At the HSE level, tetragonal GaBN2 (P-4m2) (remark: doubtful: the cell and its end members may not have kept one structure) shows an energy of mixing from GaN and BN in the F-43m structure of 364.1 meV/atom.